Calculated properties

At the r2SCAN level, yttrium diffusion by exchange with a vacancy in pentatitanium trisilicide (P63/mcm, No. 193) (substituting for Ti, as a complex with a vacant Ti site) shows a magnetic moment of Y (at the transition state) of 0.01 μB, a relaxation volume (at the transition state) of 14.3 Å³, a shortest Y-Si distance (at the transition state) of 2.70 Å and a shortest Y-Ti distance (at the transition state) of 3.10 Å.